Computed values

## FeAg intermetallic [P4/mmm, no. 123]
r2SCAN results
DOS within ~0.4 eV of E_F: 0.658 states/eV per atom
DOS spin polarization near E_F: -61.56 %
maximum atom-resolved spin moment: 3.043 Bohr magnetons

## RbKBa6 [P-6m2], neutral Rb-on-Ba antisite (site 1 of 2), 24-atom cell, from the pure elements
r2SCAN+SOC results
remark: doubtful: it includes the strain energy of another functional's geometry
ΔE_f: 0.19 eV